DFT results

| Compound | Method | Result |
|---|---|---|
| P4/nmm BiOF(001) on 4H SiC(11-20) | r²SCAN+rVV10 with HSE06 band edges | valence band discontinuity ΔE_v (positive if higher in BiOF) -2.83 eV; conduction band discontinuity ΔE_c (positive if higher in BiOF) -1.77 eV |
| fluorite CaF2(111) on a trigonal BiPO4(0001) substrate | r²SCAN+rVV10 with HSE06 band edges | valence band discontinuity ΔE_v (positive if higher in CaF2) -2.29 eV; conduction band discontinuity ΔE_c (positive if higher in CaF2) 2.11 eV |
| Fm-3m SrF2(110) on Pnma Sb2Se3(100) | r²SCAN+rVV10 with HSE06 band edges | valence band discontinuity ΔE_v (positive if higher in SrF2) -3.77 eV; conduction band discontinuity ΔE_c (positive if higher in SrF2) 3.96 eV |
| P63mc CdS(10-10) on P63/mmc InSe(0001) | r²SCAN+rVV10 with HSE06 band edges | valence band discontinuity ΔE_v (positive if higher in CdS) -0.413 eV; conduction band discontinuity ΔE_c (positive if higher in CdS) 0.656 eV |
| rhombohedral CaCN2(01-12) on a cubic Si(100) substrate | r²SCAN+rVV10 with HSE06 band edges | valence band discontinuity ΔE_v (positive if higher in CaCN2) -2.57 eV; conduction band discontinuity ΔE_c (positive if higher in CaCN2) 1.17 eV |
| cubic SiC2N4(111) on a cubic Rb2Se(111) substrate | r²SCAN+rVV10 with HSE06 band edges | valence band discontinuity ΔE_v (positive if higher in SiC2N4) -2.21 eV; conduction band discontinuity ΔE_c (positive if higher in SiC2N4) 0.722 eV |
| rock-salt KF(100) on an α-CdP2(100) substrate | r²SCAN+rVV10 with HSE06 band edges | valence band discontinuity ΔE_v (positive if higher in KF) -4.28 eV; conduction band discontinuity ΔE_c (positive if higher in KF) 2.00 eV |
| tetragonal WO3(001) on a trigonal BaSb2O6(10-12) substrate | r²SCAN+rVV10 with HSE06 band edges | valence band discontinuity ΔE_v (positive if higher in WO3) -0.227 eV; conduction band discontinuity ΔE_c (positive if higher in WO3) -3.43 eV |
| trigonal MgCl2(0001) on a rhombohedral CsICl2(01-12) substrate | r²SCAN+rVV10 with HSE06 band edges | valence band discontinuity ΔE_v (positive if higher in MgCl2) -2.17 eV; conduction band discontinuity ΔE_c (positive if higher in MgCl2) 1.63 eV |
| cubic SrO(100) on a tetragonal Ba3SiO5(001) substrate | r²SCAN+rVV10 with HSE06 band edges | valence band discontinuity ΔE_v (positive if higher in SrO) -1.29 eV; conduction band discontinuity ΔE_c (positive if higher in SrO) -1.46 eV |
| perovskite YScO3(001) on a cubic ZnSe(110) substrate | r²SCAN+rVV10 with HSE06 band edges | valence band discontinuity ΔE_v (positive if higher in YScO3) -1.38 eV; conduction band discontinuity ΔE_c (positive if higher in YScO3) 2.58 eV |
| trigonal CaMg2N2(0001) on an orthorhombic Zn2SnO4(101) [spinel (111)] substrate | r²SCAN+rVV10 with HSE06 band edges | valence band discontinuity ΔE_v (positive if higher in CaMg2N2) 2.42 eV; conduction band discontinuity ΔE_c (positive if higher in CaMg2N2) 2.91 eV |